HSE06 run on alpha-Al2O3 (R-3c), Mg on Al's site next to interstitial H, charge +1, spin 1/2, about C1 symmetry, nucleus: Al with 6 O at 1.85 to 1.95 Å, 1.92 Å from the atom with the most spin (remark: this charge is never the stable one; the isotropic part lacks core polarization) finished: smallest-magnitude principal value of the ²⁷Al hyperfine tensor = -14.5 MHz, aluminum-27 A-tensor principal value ranked second by magnitude = -17.6 MHz, largest-magnitude principal component of A(²⁷Al) = -17.7 MHz